Calculated properties

formula; symmetry; system; functional; remark; surface energy [J/m²]
ScZr2Si2; P4/mbm; (111) slab; r2SCAN; -; 1.9
L21 Ru2TiGe; -; (311) slab; r2SCAN; -; 2.9
AgCuHgSnSe4; I-4; (001) slab; r²SCAN+rVV10; -; 0.5
K2AgVS4; Fddd; (011) surface; r2SCAN; -; 0.2
Gd8CoAl7O24; P-1; (201) slab; r2SCAN; -; 1.6
chalcopyrite silver aluminum selenide; -; (101) slab; r2SCAN; -; 0.4
Cu2SeBr; I-42d; (110) slab; r²SCAN+rVV10; -; 0.4
Ba4OF6; P42/nmc; (100) surface; r2SCAN; -; 0.5
YBO3; Cmcm; (100) surface; r2SCAN; -; 0.8
Pd4Ge; P-1; (011) slab; r2SCAN; -; 1.4
Si2BAs; R3m; (11-23) slab; r²SCAN+rVV10; may be polar; 1.4
Mg5Ag3; I4/mcm; (211) slab; r2SCAN; -; 0.9
YCu2Ge2; I4/mmm; (116) surface; r2SCAN; -; 1.2
VW3; Fm-3m; (110) surface; r2SCAN; -; 3.4
Ba3Dy2O6; I4/mmm; (001) surface; r2SCAN; -; 0.7
Ti8Si; I4/mmm; (101) slab; r2SCAN; -; 2.1
GaGeSb; P-3m1; (01-11) slab; r²SCAN+rVV10; -; 0.8
Al2SnO4; Ama2; (011) surface; r2SCAN; may be polar; 1.2
LiCAF (LiCAF); -; (10-12) slab; r2SCAN; -; 0.7
HfRu3B; Pm-3m; (100) slab; r2SCAN; -; 2.8
TiIrZn; P63/mmc; (10-11) surface; r2SCAN; -; 1.8
TaNb2B4; Immm; (001) slab; r2SCAN; -; 3.2
In5As3Se3; Cm; (110) slab; r²SCAN+rVV10; may be polar; 0.7
Cd8Al8Sb7AsTe8; P1; (2-15) surface; r2SCAN; -; 0.4